Simulation summary

When the reaction [C2H2N3]* + Ru(EtCp)2 → EtCp* + [C2H2N3]Ru(EtCp) (Ru(EtCp)2 = bis(ethylcyclopentadienyl)ruthenium) at a full inhibitor layer of 1,2,4-triazole (bound by triazole + OH* → C2H2N3* + H2O; 3.4 per nm²) on amorphous SiO2 surface with an OH density of 4.1 nm⁻² (surface cell area 1.45 nm²) is calculated with rev-vdW-DF2//r²SCAN+rVV10 (remark: not checked against measurements; a higher saddle may lie on the way; from a constrained structure, not a true saddle; one patch of a glass that a learned potential made; the slab has a lower form), the apparent activation energy relative to the separated reactants is 2.35 eV and the Ea from the adsorbed state is 3.06 eV.
When the reaction HfCp(NMe2)3 → Hf(C5H5)(NMe2)2* + NMe2* (HfCp(NMe2)3 = (cyclopentadienyl)tris(dimethylamido)hafnium) at a full inhibitor layer of pivalic acid (bound by tBuCOOH → C5H9O2* + ½ H2; 3.8 per nm²) on pristine Ru(0001) (surface cell area 1.57 nm²) is calculated with optB88-vdW//r²SCAN+rVV10 (remark: not checked against measurements; from a constrained structure, not a true saddle; the inhibitors move aside, over an unknown barrier), the apparent activation energy relative to the separated reactants is 4.23 eV, the Ea from the adsorbed state is 5.06 eV and the inhibitor-induced shift in transition-state energy (inhibited minus uninhibited surface, each at its best site) is 5.94 eV.